Calculated properties

As2Se3 (space group P21/c, No. 14), 2D sheet, thickness of 3 layers by DFT-r2SCAN -> electron effective mass 0.73 mₑ